## gas-phase dissociation Ir(allyl)(CO)3⁺ → Ir(CO)3⁺ + allyl
ωB97M-V//ωB97X-D3(BJ) results
remark: not checked against measurements
energy change on dissociation at 0 K: 2.98 eV

## the gas-phase dissociation AsFBr2⁻ → AsFBr + Br⁻
ωB97M-V//ωB97X-D3(BJ) results
remark: not checked against measurements
energy change on dissociation at 0 K: 1.21 eV

## gas-phase dissociation HfCl4(py)⁻ → HfCl3(py) + Cl⁻, py: pyridine
ωB97M-V//ωB97X-D3(BJ) results
remark: not checked against measurements
energy change on dissociation at 0 K: 2.64 eV

## the gas-phase dissociation ZrCl4(SMe2)⁻ → ZrCl3(SMe2)⁻ + Cl
ωB97M-V//ωB97X-D3(BJ) results
remark: not checked against measurements; a ground state's spin is unsure
energy change on dissociation at 0 K: 5.20 eV

## reaction GeH2(CO)⁺(g) → GeH2(g) + CO⁺(g)
ωB97M-V//ωB97X-D3(BJ) results
remark: not checked against measurements
energy change on dissociation at 0 K: 6.33 eV

## SiHCl⁻ formation by gas-phase elimination of atomic F from SiHFCl⁻
ωB97M-V//ωB97X-D3(BJ) results
remark: not checked against measurements
energy change on dissociation at 0 K: 6.09 eV

## the gas-phase dissociation SiF3(O2CH)⁻ → SiF2(O2CH) + F⁻
ωB97M-V//ωB97X-D3(BJ) results
remark: not checked against measurements
energy change on dissociation at 0 K: 3.91 eV

## gas-phase release of a singly charged fluorine cation from CF3CHFCF3⁺ to form CF3CHCF3, parent molecule: 1,1,1,2,3,3,3-heptafluoropropane
ωB97M-V//ωB97X-D3(BJ) results
remark: not checked against measurements
energy change on dissociation at 0 K: 9.84 eV

## F⁻ + NbF3Cl dissociation channel of isolated NbF4Cl⁻
ωB97M-V//ωB97X-D3(BJ) results
remark: not checked against measurements
energy change on dissociation at 0 K: 4.17 eV

## Br⁻ + SnI dissociation channel of isolated SnBrI⁻
ωB97M-V//ωB97X-D3(BJ) results
remark: not checked against measurements
energy change on dissociation at 0 K: 1.79 eV

## gas-phase dissociation CH2(SiMe3)2⁺ → (CH3)3SiCH2Si(CH2)(CH3)2⁺ (rearranged) + H, parent molecule: bis(trimethylsilyl)methane
ωB97M-V//ωB97X-D3(BJ) results
remark: not checked against measurements
energy change on dissociation at 0 K: 1.33 eV

## gas-phase dissociation Ti(iPr)Cl3⁻ → TiCl3 + iPr⁻
ωB97M-V//ωB97X-D3(BJ) results
remark: not checked against measurements
energy change on dissociation at 0 K: 4.55 eV

## gas-phase dissociation ZnMe2(NHMe2)⁺ → ZnMe2⁺ + HNMe2
ωB97M-V//ωB97X-D3(BJ) results
remark: not checked against measurements
energy change on dissociation at 0 K: 1.83 eV

## the gas-phase dissociation ReO3(OMe)⁻ → ReO2(OMe) + O⁻
ωB97M-V//ωB97X-D3(BJ) results
remark: not checked against measurements
energy change on dissociation at 0 K: 5.71 eV

## reaction CuCl(PF3)⁺(g) → CuCl(g) + PF3⁺(g)
ωB97M-V//ωB97X-D3(BJ) results
remark: not checked against measurements; the double hybrid and the other functionals disagree
energy change on dissociation at 0 K: 2.94 eV

## gas-phase release of a singly charged iodine cation from AlOI⁺ to form AlO
ωB97M-V//ωB97X-D3(BJ) results
remark: not checked against measurements
energy change on dissociation at 0 K: 3.72 eV